Calculated properties

We ran r²SCAN on a Te_O center in m-HfO2 (net charge 0, at the O lattice position having 3 Hf atoms 2.04 to 2.14 Å away) (remark: such values missed their lab check, which had only other elements; the frozen core may make Hf's shifts 10 to 20% too large) and found that its hafnium 4f initial-state core-level shift (CLS) in binding energy with respect to the pristine crystal, for the one atom with the lower value among 2 inequivalent types 2.6 Å from the center of the defect is -0.18 eV, its initial-state Hf 4f core-level binding energy shift relative to the pristine crystal for an atom 2.6 Å from the defect center (higher value of 2 inequivalent site types at that distance) is -0.12 eV, its initial-state shift in Hf 4f core-electron binding energy (ΔCEBE) from its perfect-crystal value, for a single atom 2.8 Å from the defect center is 0.15 eV, its initial-state shift in Hf 4f core-electron binding energy (ΔCEBE) from its perfect-crystal value, for a single atom 2.9 Å from the defect center is 0.01 eV, its initial-state shift in Hf 4f core-electron binding energy (ΔCEBE) from its perfect-crystal value, for a single atom 3.2 Å from the defect center is 0.09 eV and its initial-state shift in Hf 4f core-electron binding energy (ΔCEBE) from its perfect-crystal value, for a single atom 3.4 Å from the defect center is 0.26 eV.